DFT results

[BEEF-vdW] cesium silver gold telluride (Cs2AgAuTe2) (P-6m2): elastic tensor component C44 = 9.30 GPa, isotropic Poisson ratio (VRH) = 0.264, speed of sound (longitudinal, polycrystalline) = 2.534 km/s, transverse wave speed cT in a polycrystalline solid = 1.435 km/s, Debye temperature from elastic constants = 139.1 K